Simulation summary

Cs₂Te [Pnma, No. 62] / r2SCAN+rVV10 / average self-force constant of Cs 24 N/m / average self-force constant of Te 36 N/m
MnAlCr2Se6 [R3] / r2SCAN meta-GGA / average self-force constant of Mn 108 N/m / average self-force constant of Al 91 N/m / average self-force constant of Cr 142 N/m / average self-force constant of Se 114 N/m
BaLa₂PdO₅ [P4/mbm, No. 127] / r2SCAN meta-GGA / average self-force constant of Ba 66 N/m / average self-force constant of La 197 N/m / average self-force constant of Pd 373 N/m / average self-force constant of O 141 N/m
C₂H₇N₄SBr [P1̄, No. 2] / r2SCAN+rVV10 / average self-force constant of C 843 N/m / average self-force constant of H 256 N/m / average self-force constant of N 863 N/m / average self-force constant of S 217 N/m / average self-force constant of Br 34 N/m
Sr₇Os₄O₁₉ [C2/m, No. 12] / r2SCAN meta-GGA / average self-force constant of Sr 89 N/m / average self-force constant of Os 697 N/m / average self-force constant of O 190 N/m
MnInMoF₆ [P3̄1c, No. 163] / r2SCAN+U / average self-force constant of Mn 160 N/m / average self-force constant of In 24 N/m / average self-force constant of Mo 428 N/m / average self-force constant of F 99 N/m
CaY₂Se₄ [Imma, No. 74] / r2SCAN+rVV10 / average self-force constant of Ca 78 N/m / average self-force constant of Y 127 N/m / average self-force constant of Se 95 N/m
Cu₂CdGeTeS₃ [Cm, No. 8] / r2SCAN meta-GGA / average self-force constant of Cu 58 N/m / average self-force constant of Cd 84 N/m / average self-force constant of Ge 203 N/m / average self-force constant of Te 139 N/m / average self-force constant of S 136 N/m
CsNaS [P4/nmm, No. 129] / r2SCAN+rVV10 / average self-force constant of Cs 30 N/m / average self-force constant of Na 44 N/m / average self-force constant of S 56 N/m
CaAu₃Al₇ [R3̄c, No. 167] / r2SCAN meta-GGA / average self-force constant of Ca 76 N/m / average self-force constant of Au 139 N/m / average self-force constant of Al 101 N/m
BaAg₂GeS₄ [I222, No. 23] / r2SCAN meta-GGA / average self-force constant of Ag 53 N/m / average self-force constant of Ba 57 N/m / average self-force constant of Ge 257 N/m / average self-force constant of S 121 N/m
Ir₂Si [Pnma, No. 62] / r2SCAN meta-GGA / average self-force constant of Ir 242 N/m / average self-force constant of Si 179 N/m
Sr₂Cu₂S₃ [C2/m, No. 12] / r2SCAN meta-GGA / average self-force constant of Sr 86 N/m / average self-force constant of Cu 63 N/m / average self-force constant of S 108 N/m
MgTiIn2 [P4/mmm] / r2SCAN meta-GGA / average self-force constant of Mg 73 N/m / average self-force constant of Ti 89 N/m / average self-force constant of In 93 N/m
arsenopyrite-type FeAsSe / r2SCAN meta-GGA / average self-force constant of Fe 268 N/m / average self-force constant of As 176 N/m / average self-force constant of Se 226 N/m
chalcopyrite ZnSiP₂ / r2SCAN meta-GGA / average self-force constant of Zn 119 N/m / average self-force constant of Si 247 N/m / average self-force constant of P 212 N/m
Cu3(OH)2F4 [P21/c] / r2SCAN meta-GGA / average self-force constant of Cu 233 N/m / average self-force constant of O 417 N/m / average self-force constant of H 244 N/m / average self-force constant of F 103 N/m
jarosite (KFe₃(SO₄)₂(OH)₆) / r2SCAN+U / average self-force constant of K 47 N/m / average self-force constant of Fe 271 N/m / average self-force constant of H 265 N/m / average self-force constant of S 1201 N/m / average self-force constant of O 373 N/m
C6H12Li2O12S2 [P-1] / r2SCAN+rVV10 / average self-force constant of Li 55 N/m / average self-force constant of H 260 N/m / average self-force constant of C 764 N/m / average self-force constant of O 461 N/m / average self-force constant of S 1172 N/m
Au / r2SCAN meta-GGA / average self-force constant of Au 89 N/m
CuAuAl2S4 [I-42m] / r2SCAN meta-GGA / average self-force constant of Cu 61 N/m / average self-force constant of Au 33 N/m / average self-force constant of Al 185 N/m / average self-force constant of S 163 N/m
CaPd(CO3)2 [R-3] / r2SCAN meta-GGA / average self-force constant of Ca 130 N/m / average self-force constant of Pd 187 N/m / average self-force constant of C 868 N/m / average self-force constant of O 390 N/m
CHKN₄O [P2₁/c, No. 14] / r2SCAN+rVV10 / average self-force constant of K 43 N/m / average self-force constant of C 868 N/m / average self-force constant of O 399 N/m / average self-force constant of N 641 N/m / average self-force constant of H 206 N/m
SeO₂ [P2₁2₁2₁, No. 19] / r2SCAN+rVV10 / average self-force constant of Se 474 N/m / average self-force constant of O 235 N/m